First-principles data

Formula & System & Method & Remark & Result \\
\hline
ScIn₃/ZnO(10-10) interface & - & r2SCAN with HSE06 band edges & this method failed its lab check & Schottky barrier Φn -0.18 eV; Schottky barrier Φp 2.67 eV \\
cubic ScAs(100)/hexagonal YCu₅(10-10) stack & - & r2SCAN+rVV10 & - & ideal work of separation 1.76 J/m²; shortest interatomic distance across the interface 2.74 Å; contact potential difference V_CPD 0.90 eV \\
cubic FeCo(110)/InSe(0001) (P-6m2) stack & - & r2SCAN+rVV10 & - & shortest interatomic distance across the interface 2.33 Å; interface dipole (ID) -0.12 eV \\
a-Ta₀.₉Ti₀.₁O₂.₄₅/GaN interface & - & r2SCAN & a learned potential made the glass & insulator mass density ρ 6.625 g/cm3; ε∞ of the gate dielectric 4.075 \\
PtCoO₂(01−12)/Rh(001) interface & - & r2SCAN+rVV10 & - & ideal work of separation 3.03 J/m²; adhesion energy Wad (capped at twice the metal's surface energy) 3.03 J/m²; contact angle (CA) 91 deg; interface spacing 1.77 Å \\
tetragonal BaO₂(001)/cubic AlP(100) stack & - & r2SCAN+rVV10 & - & shortest interatomic distance across the interface 1.58 Å; interface dipole (ID) -3.54 eV \\
cubic SrN₂O₆(100)/monoclinic HgCdO₂(11-1) interface & - & r2SCAN+rVV10 with HSE06 band edges & - & VBO (SrN₂O₆ − HgCdO₂) -2.85 eV; CBO (SrN₂O₆ − HgCdO₂) 1.08 eV \\
Gd₃Si₅/InAlAs₂(110) interface & - & r2SCAN with HSE06 band edges & this method failed a lab check: a barrier's change between two contacts on one III–V crystal; this method failed a lab check: a barrier's change between two nitrides or other such compounds on Si or Ge; 4f levels left out & Schottky barrier Φn 0.50 eV; Schottky barrier Φp 0.86 eV \\
cubic TiC(100)/monoclinic AlNbO₄(001) stack & - & r2SCAN+rVV10 & - & shortest interatomic distance across the interface 2.09 Å; interface dipole (ID) -0.14 eV \\
Cmcm TaB(010) on I23 Bi12GeO20(100) & - & r2SCAN+rVV10 & - & shortest interatomic distance across the interface 1.87 Å; interface dipole (ID) 1.60 eV \\
crystalline Be gate on a-HfO₂, with 2 interfacial O atoms per nm² & - & r2SCAN with HSE06 band edges & a learned potential made the glass; doubtful & Schottky barrier Φp 4.116 eV \\
tetragonal BaO₂(001)/orthorhombic La₂TiO₅(001) interface & - & r2SCAN+rVV10 with HSE06 band edges & - & VBO (BaO₂ − La₂TiO₅) 0.60 eV; CBO (BaO₂ − La₂TiO₅) -0.63 eV \\
P-43m Cu3TaTe4(100) on Pnma BiCuS2(001) & - & r2SCAN+rVV10 with HSE06 band edges & - & VBO (Cu₃TaTe₄ − BiCuS₂) 1.00 eV; CBO (Cu₃TaTe₄ − BiCuS₂) 1.43 eV \\
trigonal CaMg₂As₂(0001)/rhombohedral MnTiO₃(0001) stack & - & r2SCAN+rVV10 & - & ideal work of separation 1.36 J/m²; shortest interatomic distance across the interface 2.00 Å; interface dipole (ID) 0.97 eV \\
cubic HfRu(110)/cubic Ge(110) stack & - & r2SCAN+rVV10 & this method failed a lab check: work of separation & ideal work of separation 3.31 J/m² \\
amorphous Ga0.7Y0.3O1.5 on GaN & - & r2SCAN & a learned potential made the glass & insulator mass density ρ 4.977 g/cm3; ε∞ of the gate dielectric 3.458 \\
I4/mmm Hf3Te2(001) on Cmc21 K2Se3(010) & - & r2SCAN+rVV10 with HSE06 band edges & this method failed a lab check: a barrier's change between two metals on one substrate & Schottky barrier Φn 0.93 eV; Schottky barrier Φp 0.56 eV \\
hexagonal Cr₂AlC(0001)/cubic RuSi(100) stack & - & r2SCAN+rVV10 & this method failed a lab check: work of separation & ideal work of separation 4.83 J/m² \\
ErAs/4H-SiC(000-1) interface & - & r2SCAN with HSE06 band edges & this method failed its lab check; 4f levels left out & Schottky barrier Φn 2.78 eV; Schottky barrier Φp 0.36 eV \\
ScRu/Cd₂SeTe(110) interface & - & r2SCAN & - & interfacial energy σ -0.84 J/m² \\
cubic PdCu₃(100) contact to cubic CaO(100) & - & r2SCAN+rVV10 with HSE06 band edges & this method failed a lab check: a barrier's change between two metals on one substrate & Schottky barrier Φn 2.84 eV; Schottky barrier Φp 2.48 eV \\
zinc blende-structured BN(110)/Pd(111) interface & - & r2SCAN+rVV10 with HSE06 band edges & - & Schottky barrier Φn 3.16 eV \\
bromine interstitial defect at the interface formed by Si₀.₅Ge₀.₅ on the (001) face of germanium & at a coverage of 0.78 × 10¹⁴ atoms cm⁻² & r2SCAN & the alloy is an ordered stand-in & E(impurity at interface) − E(impurity in bulk Ge) -0.16 eV; dopant energy at the interface relative to that in bulk Si₀.₅Ge₀.₅ 0.10 eV \\
Pm-3m NdHg(110) on Im-3m Cr(110) & - & r2SCAN+rVV10 & - & ideal work of separation 2.92 J/m²; shortest interatomic distance across the interface 2.78 Å; contact potential difference V_CPD -1.54 eV \\
tetragonal TiAl₃(112)/rhombohedral Sr₂NI(10-14) stack & - & r2SCAN+rVV10 & - & shortest interatomic distance across the interface 1.85 Å; interface dipole (ID) 1.88 eV \\
cubic AlP(100)/cubic ZnS(100) interface, coincidence cell 2 & - & r2SCAN+rVV10 with HSE06 band edges & - & VBO (AlP − ZnS) 0.26 eV \\
Sb2Te2Se on PtSe2 & - & r2SCAN+rVV10 with HSE06 band edges & - & CBO (Sb₂Te₂Se − PtSe₂) -0.412 eV \\
hexagonal VB₂(10-12)/tetragonal HgCdTe₂(001) [zincblende (100)] stack & - & r2SCAN+rVV10 & this method failed a lab check: work of separation & ideal work of separation 1.65 J/m² \\
Fm-3m ZrC(100) on Pmc21 InGaN2(010) [wurtzite (10-10)] & - & r2SCAN+rVV10 with HSE06 band edges & this method failed a lab check: a barrier's change between two metals on one substrate & Schottky barrier Φn -0.49 eV; Schottky barrier Φp 2.09 eV \\
stack of two GeBi₂Te₄ monolayers & - & r2SCAN+rVV10 & this method failed a lab check: work of separation & W_sep 0.311 J/m² \\
I-4 Ni3P(101) on P212121 GeF2(101) & - & r2SCAN+rVV10 with HSE06 band edges & this method failed a lab check: a barrier's change between two metals on one substrate & Schottky barrier Φn 2.65 eV; Schottky barrier Φp 2.49 eV \\
Pm-3m PrHg(110) on P63/mcm Y5Ge3(10-10) & - & r2SCAN+rVV10 & - & ideal work of separation 1.87 J/m²; shortest interatomic distance across the interface 2.78 Å; contact potential difference V_CPD 0.34 eV \\